{"formula": "Hf3InN", "sg": "Cmcm", "xc": "r2SCAN meta-GGA", "surface energy of the most stable facet and termination in the N-rich limit [J m-2]": 1.43, "electron work function for the energetically most favorable surface orientation and termination in the nitrogen-rich limit [eV]": 4.23}
{"formula": "Sc3SnN", "sg": "Pm-3m, No. 221", "xc": "r2SCAN meta-GGA", "surface energy of the most stable facet and termination in the N-rich limit [J m-2]": 0.76, "electron work function for the energetically most favorable surface orientation and termination in the nitrogen-rich limit [eV]": 3.55}
{"formula": "YZr2N3", "sg": "I4/mmm", "xc": "r2SCAN meta-GGA", "surface energy of the most stable facet and termination in the N-rich limit [J m-2]": 1.13, "electron work function for the energetically most favorable surface orientation and termination in the nitrogen-rich limit [eV]": 1.64}
{"formula": "ScTi4N4", "sg": "I4/m, No. 87", "xc": "r2SCAN meta-GGA", "surface energy of the most stable facet and termination in the N-rich limit [J m-2]": 1.61, "electron work function for the energetically most favorable surface orientation and termination in the nitrogen-rich limit [eV]": 2.94}
{"formula": "GaTi4N3", "sg": "P63/mmc, No. 194", "xc": "r2SCAN meta-GGA", "surface energy of the most stable facet and termination in the N-rich limit [J m-2]": 1.97, "electron work function for the energetically most favorable surface orientation and termination in the nitrogen-rich limit [eV]": 3.36}
{"formula": "Zr4Re2N", "sg": "Fd-3m", "xc": "r2SCAN meta-GGA", "surface energy of the most stable facet and termination in the N-rich limit [J m-2]": 1.53}
{"formula": "Zr2CN", "sg": "R-3m, No. 166", "xc": "r2SCAN meta-GGA", "surface energy of the most stable facet and termination in the N-rich limit [J m-2]": 1.63, "electron work function for the energetically most favorable surface orientation and termination in the nitrogen-rich limit [eV]": 2.75}
{"formula": "Hf2IrN2", "sg": "I4/mmm, No. 139", "xc": "r2SCAN meta-GGA", "surface energy of the most stable facet and termination in the N-rich limit [J m-2]": 1.62, "electron work function for the energetically most favorable surface orientation and termination in the nitrogen-rich limit [eV]": 2.15}
{"formula": "La4ZrN4", "sg": "R-3m", "xc": "r2SCAN meta-GGA", "surface energy of the most stable facet and termination in the N-rich limit [J m-2]": 0.60, "electron work function for the energetically most favorable surface orientation and termination in the nitrogen-rich limit [eV]": 3.67}
{"formula": "Ti3N2", "sg": "R-3c", "xc": "r2SCAN meta-GGA", "surface energy of the most stable facet and termination in the N-rich limit [J m-2]": 2.17, "electron work function for the energetically most favorable surface orientation and termination in the nitrogen-rich limit [eV]": 3.42}
{"formula": "rock-salt HfN", "sg": "Fm-3m", "xc": "r2SCAN meta-GGA", "surface energy of the most stable facet and termination in the N-rich limit [J m-2]": 1.61, "electron work function for the energetically most favorable surface orientation and termination in the nitrogen-rich limit [eV]": 2.11}
{"formula": "Zr4BN3", "sg": "R-3m", "case": "rich: N", "xc": "r2SCAN meta-GGA", "surface energy of the most stable facet and termination in the N-rich limit [J m-2]": 1.49}
{"formula": "Sc4TiN5", "sg": "I4/mmm, No. 139", "xc": "r2SCAN meta-GGA", "surface energy of the most stable facet and termination in the N-rich limit [J m-2]": 1.36}
{"formula": "ScTi4N5", "sg": "Immm", "xc": "r2SCAN meta-GGA", "surface energy of the most stable facet and termination in the N-rich limit [J m-2]": 1.45, "electron work function for the energetically most favorable surface orientation and termination in the nitrogen-rich limit [eV]": 2.61}
{"formula": "YHf4N4", "sg": "I4/m, No. 87", "xc": "r2SCAN meta-GGA", "surface energy of the most stable facet and termination in the N-rich limit [J m-2]": 1.50, "electron work function for the energetically most favorable surface orientation and termination in the nitrogen-rich limit [eV]": 2.85}
{"formula": "Y2Zr2N3", "sg": "R-3m", "case": "rich: N", "xc": "r2SCAN meta-GGA", "surface energy of the most stable facet and termination in the N-rich limit [J m-2]": 1.19}
{"formula": "YTa2N4", "sg": "Cmcm, No. 63", "xc": "r2SCAN meta-GGA", "surface energy of the most stable facet and termination in the N-rich limit [J m-2]": 1.44}
{"formula": "AlZr4N3", "sg": "P63/mmc", "xc": "r2SCAN meta-GGA", "surface energy of the most stable facet and termination in the N-rich limit [J m-2]": 1.78, "electron work function for the energetically most favorable surface orientation and termination in the nitrogen-rich limit [eV]": 3.08}
{"formula": "Ti3AlN", "sg": "Pm-3m, No. 221", "xc": "r2SCAN meta-GGA", "surface energy of the most stable facet and termination in the N-rich limit [J m-2]": 1.74, "electron work function for the energetically most favorable surface orientation and termination in the nitrogen-rich limit [eV]": 4.04}
{"formula": "Zr2ZnN", "sg": "P63/mmc, No. 194", "case": "rich: N", "xc": "r2SCAN meta-GGA", "surface energy of the most stable facet and termination in the N-rich limit [J m-2]": 1.65, "electron work function for the energetically most favorable surface orientation and termination in the nitrogen-rich limit [eV]": 4.09}
{"formula": "Y3N2", "sg": "R-3m", "xc": "r2SCAN meta-GGA", "surface energy of the most stable facet and termination in the N-rich limit [J m-2]": 1.03, "electron work function for the energetically most favorable surface orientation and termination in the nitrogen-rich limit [eV]": 3.54}
{"formula": "ScTi4N6", "sg": "C2/m, No. 12", "case": "rich: N", "xc": "r2SCAN meta-GGA", "surface energy of the most stable facet and termination in the N-rich limit [J m-2]": 1.03, "electron work function for the energetically most favorable surface orientation and termination in the nitrogen-rich limit [eV]": 3.27}